Simulation summary

Zr2Tl2B [P-3m1]
functional: r²SCAN
ρ: 9.47 g/cm^3
formation energy ΔEcp relative to the most competing phases: 39 meV atom⁻¹
cohesive energy (E_coh): 4.72 eV per atom
N(EF): 0.29 per eV per atom

CdCrO4 [Cmcm]
functional: r²SCAN
ρ: 4.41 g/cm^3
formation energy ΔEcp relative to the most competing phases: -109 meV atom⁻¹
cohesive energy (E_coh): 4.36 eV per atom
measured: density = 4.5 g/cm³ (orthorhombic, 298 K)

YRh6P4 [P-6]
functional: r²SCAN
ρ: 8.76 g/cm^3
cohesive energy (E_coh): 5.56 eV per atom
N(EF): 0.389 per eV per atom

Ra3La4O9 [R3]
functional: r²SCAN
ρ: 7.04 g/cm^3
formation energy ΔEcp relative to the most competing phases: 38 meV atom⁻¹
cohesive energy (E_coh): 6.08 eV per atom

ditungsten boride [I4/mcm]
functional: r²SCAN
ρ: 17.03 g/cm^3
formation energy ΔEcp relative to the most competing phases: -13 meV atom⁻¹
N(EF): 0.52 per eV per atom
measured: density = 17.14 g/cm³ (γ, tetragonal)

MgGa2Se4 [I-42m]
functional: r2SCAN+rVV10
ρ: 4.58 g/cm^3
formation energy ΔEcp relative to the most competing phases: 17 meV atom⁻¹
cohesive energy (E_coh): 3.58 eV per atom

CsZr2Sn2Te2 [I4/mmm]
functional: r²SCAN
ρ: 6.51 g/cm^3
formation energy ΔEcp relative to the most competing phases: 104 meV atom⁻¹
cohesive energy (E_coh): 4.10 eV per atom
N(EF): 0.43 per eV per atom

iridium monoboride [P63/mmc]
functional: GGA-PBE
ρ: 15.96 g/cm^3
cohesive energy (E_coh): 6.99 eV per atom
N(EF): 0.14 per eV per atom

AlB2-type zirconium diboride
functional: r²SCAN
ρ: 6.07 g/cm^3
formation energy ΔEcp relative to the most competing phases: -279 meV atom⁻¹
cohesive energy (E_coh): 7.09 eV per atom
N(EF): 0.09 per eV per atom
measured: density = 6.2 g/cm³, cohesive energy = 484.15 kcal/mol, or 6.9983 eV per atom (derived from the formation enthalpy)

monocalcium aluminate [Cmcm]
functional: r²SCAN
ρ: 3.95 g/cm^3
cohesive energy (E_coh): 6.18 eV per atom
measured: CaAl2O4 (monoclinic, P21/c): density = 2.98 g/cm³ (298 K)

Heusler Co2FeSi
functional: r²SCAN
ρ: 7.63 g/cm^3
formation energy ΔEcp relative to the most competing phases: -54 meV atom⁻¹
cohesive energy (E_coh): 5.11 eV per atom
N(EF): 0.17 per eV per atom

Cu2ZnSiO4 [C2/m]
functional: r²SCAN
ρ: 5.71 g/cm^3
cohesive energy (E_coh): 4.77 eV per atom

terbium trialuminide [R-3m]
functional: r²SCAN
ρ: 5.17 g/cm^3
formation energy ΔEcp relative to the most competing phases: 15 meV atom⁻¹
N(EF): 0.27 per eV per atom
measured: TbAl3 (hexagonal): density = 5.124 g/cm³ (X-ray density)

Hg2SCl2 [I-42d]
functional: r²SCAN
ρ: 6.86 g/cm^3
formation energy ΔEcp relative to the most competing phases: 68 meV atom⁻¹
cohesive energy (E_coh): 1.85 eV per atom

PdB [P63/mmc]
functional: GGA-PBE
ρ: 8.93 g/cm^3
cohesive energy (E_coh): 5.03 eV per atom
N(EF): 0.33 per eV per atom

WBe12 [I4/mmm]
functional: r²SCAN
ρ: 4.47 g/cm^3
formation energy ΔEcp relative to the most competing phases: -30 meV atom⁻¹
cohesive energy (E_coh): 4.23 eV per atom
N(EF): 0.09 per eV per atom

CrBe3 [Pm-3m]
functional: GGA-PBE
ρ: 3.74 g/cm^3
formation energy ΔEcp relative to the most competing phases: 50 meV atom⁻¹
cohesive energy (E_coh): 3.95 eV per atom
N(EF): 0.25 per eV per atom

Ni4SiP [P-6]
functional: r²SCAN
ρ: 7.44 g/cm^3
N(EF): 0.37 per eV per atom

ZrCu5Sb [P4/nmm]
functional: r²SCAN
ρ: 8.56 g/cm^3
formation energy ΔEcp relative to the most competing phases: 67 meV atom⁻¹
cohesive energy (E_coh): 4.12 eV per atom
N(EF): 0.36 per eV per atom

Ti2WAl2C4 [P63/mmc]
functional: r²SCAN
ρ: 6.50 g/cm^3
formation energy ΔEcp relative to the most competing phases: 107 meV atom⁻¹
cohesive energy (E_coh): 6.56 eV per atom
N(EF): 0.12 per eV per atom

2H delafossite copper indium oxide
functional: r²SCAN
ρ: 6.39 g/cm^3
formation energy ΔEcp relative to the most competing phases: 21 meV atom⁻¹
cohesive energy (E_coh): 4.32 eV per atom

bixbyite-type Zr2ON2 [Ibca]
functional: r²SCAN
ρ: 5.77 g/cm^3
formation energy ΔEcp relative to the most competing phases: 11 meV atom⁻¹
cohesive energy (E_coh): 7.15 eV per atom

LaAgO2 [R-3m]
functional: BEEF-vdW
ρ: 5.75 g/cm^3

Rb2CdSiO4 [I-4]
functional: r²SCAN
ρ: 4.59 g/cm^3
formation energy ΔEcp relative to the most competing phases: 12 meV atom⁻¹
cohesive energy (E_coh): 4.51 eV per atom